Calculated properties

RPBE predicts that Mn2SSe (R-3m) (spins alternating (0001) planes) has a total magnetic moment per atom of 0.00 μ_B/atom.

LAK gives PbHfNSb (P3m1, no. 156) a N(E) within ~0.2 eV of EF of 0.398 states/eV per atom and a mean Fermi speed of 8.725 10⁵ m/s.

PBE predicts that HgMgS2 (P3m1) (-2% uniaxial strain along [0001]) (remark: without LO-TO splitting) has an ω_max(Γ) of 317 cm⁻¹.

PBEsol predicts that ordered Mg0.5Zn0.5O (P-4m2, no. 115) (under 8 GPa) has a unit-cell edge length a of 3.208 Å, a unit-cell edge length c of 4.364 Å, a density of 4.500 g/cm^3, an avg. NN distance rNN of 1.935 Å, a shortest Mg–X distance (X in the first shell) of 1.931 Å and a maximum distance from Mg to its first-shell neighbors of 1.931 Å.